First-principles data

[DFT (PBEsol)] CuAu-ordered CuAlSe2: polycrystalline shear modulus in the Voigt-Reuss-Hill approximation = 28.34 GPa, E_Hill = 75.39 GPa, elastic modulus C11 = 122.3 GPa, elastic modulus C12 = 40.25 GPa, elastic modulus C13 = 60.75 GPa
[PET-OMat-S (machine-learned potential)] Ga5AlP4Sb2 (#25): polycrystalline shear modulus in the Voigt-Reuss-Hill approximation = 39.47 GPa, E_Hill = 97.75 GPa, VRH Poisson's ratio = 0.238, calculated Vickers hardness (empirical relation) = 5.961 GPa, longitudinal sound speed in the polycrystalline material = 5.136 km/s, aggregate shear-wave velocity V_S = 3.011 km/s
[DFT (PBEsol)] BaSbBiO6 (#149): polycrystalline shear modulus in the Voigt-Reuss-Hill approximation = 35.28 GPa, E_Hill = 92.70 GPa, elastic modulus C11 = 175.6 GPa, elastic modulus C12 = 91.31 GPa, elastic modulus C13 = 46.74 GPa
[PET-OMat-S (machine-learned potential)] HfNb2O4 (#141) (remark: doubtful: this method may have relaxed the cell to another structure than the given one): polycrystalline shear modulus in the Voigt-Reuss-Hill approximation = 46.26 GPa, E_Hill = 128.2 GPa
[vdW-DF2] HgZn3O4 (#115): polycrystalline shear modulus in the Voigt-Reuss-Hill approximation = 28.21 GPa, E_Hill = 77.58 GPa, elastic modulus C11 = 157.3 GPa, elastic modulus C12 = 53.40 GPa, elastic modulus C13 = 93.62 GPa, elastic modulus C33 = 137.6 GPa
[MACE-MPA-0 (machine-learned potential)] CaTa2O6 (C2/m): polycrystalline shear modulus in the Voigt-Reuss-Hill approximation = 52.09 GPa, E_Hill = 132.4 GPa, highest Γ-point phonon frequency of the simulation cell = 810.1 cm⁻¹, VRH Poisson's ratio = 0.271, longitudinal sound speed in the polycrystalline material = 5.070 km/s, aggregate shear-wave velocity V_S = 2.842 km/s
[PET-OMat-S+D3(BJ) (machine-learned potential)] HfSnSSe3 (#156): polycrystalline shear modulus in the Voigt-Reuss-Hill approximation = 24.94 GPa, E_Hill = 61.69 GPa, elastic modulus C11 = 121.3 GPa, elastic modulus C12 = 31.92 GPa, elastic modulus C13 = 12.86 GPa, elastic modulus C33 = 43.47 GPa
[EAM (force field)] W10CuAg (#71): polycrystalline shear modulus in the Voigt-Reuss-Hill approximation = 127.5 GPa, E_Hill = 326.4 GPa, highest Γ-point phonon frequency of the simulation cell = 233.5 cm⁻¹, alloy formation enthalpy from the Cmmm parent compounds W5Ag and W5Cu = 4.433 meV per atom, VRH Poisson's ratio = 0.280, longitudinal sound speed in the polycrystalline material = 4.897 km/s
[PET-OMAD-S (machine-learned potential)] YHfN2 (#166): polycrystalline shear modulus in the Voigt-Reuss-Hill approximation = 149.8 GPa, E_Hill = 360.1 GPa, elastic modulus C11 = 397.3 GPa, elastic modulus C12 = 95.88 GPa, elastic modulus C13 = 119.8 GPa, elastic modulus C33 = 349.8 GPa
[SevenNet-l3i5 (machine-learned potential)] CsKPbF6 (#149): polycrystalline shear modulus in the Voigt-Reuss-Hill approximation = 6.15 GPa, E_Hill = 16.19 GPa, elastic modulus C11 = 28.32 GPa, elastic modulus C12 = 18.09 GPa, elastic modulus C13 = 9.50 GPa, elastic modulus C33 = 14.32 GPa
[DFT (PBEsol)] InAl4AsSb4 (#160): polycrystalline shear modulus in the Voigt-Reuss-Hill approximation = 27.42 GPa, E_Hill = 70.22 GPa, elastic modulus C11 = 93.32 GPa, elastic modulus C12 = 35.39 GPa, elastic modulus C13 = 29.67 GPa, elastic modulus C33 = 103.8 GPa
[MACE-MPA-0 (machine-learned potential)] ZrPtNi4 (#216): polycrystalline shear modulus in the Voigt-Reuss-Hill approximation = 98.77 GPa, E_Hill = 257.7 GPa, elastic modulus C11 = 348.5 GPa, elastic modulus C12 = 155.4 GPa, elastic modulus C44 = 100.3 GPa, VRH Poisson's ratio = 0.305
[SevenNet-l3i5 (machine-learned potential)] SrCu2 (#227): polycrystalline shear modulus in the Voigt-Reuss-Hill approximation = 23.61 GPa, E_Hill = 62.24 GPa, elastic modulus C11 = 85.02 GPa, elastic modulus C12 = 42.96 GPa, elastic modulus C44 = 25.51 GPa, VRH Poisson's ratio = 0.318
[DFT (LDA)] CsK2P (#225): polycrystalline shear modulus in the Voigt-Reuss-Hill approximation = 11.07 GPa, E_Hill = 28.27 GPa, elastic modulus C11 = 33.40 GPa, elastic modulus C12 = 14.95 GPa, elastic modulus C44 = 12.51 GPa
[PET-OMAD-S (machine-learned potential)] Be3Cd2Zn2Se7 (#160): polycrystalline shear modulus in the Voigt-Reuss-Hill approximation = 27.14 GPa, E_Hill = 71.07 GPa, elastic modulus C11 = 96.71 GPa, elastic modulus C12 = 40.34 GPa, elastic modulus C13 = 39.39 GPa, elastic modulus C33 = 131.7 GPa
[PET-OMAD-S (machine-learned potential)] NaScRuH6 (#216): polycrystalline shear modulus in the Voigt-Reuss-Hill approximation = 37.29 GPa, E_Hill = 95.36 GPa, elastic modulus C11 = 118.8 GPa, elastic modulus C12 = 48.34 GPa, elastic modulus C44 = 38.73 GPa, VRH Poisson's ratio = 0.279